r2SCAN+rVV10 run on adsorbed rhodium cluster of 4 atoms on clean monoclinic WO₃(001), lowest heaped or upright form finished: shortest Rh-Rh distance within the cluster = 2.39 Å, shortest distance to a surface O atom = 2.00 Å, net Bader charge on the cluster = 1.05 e, net Hirshfeld spin moment on the cluster = 1.0 μB, adhesion energy against the free cluster frozen in this shape (positive if bound) = 5.24 eV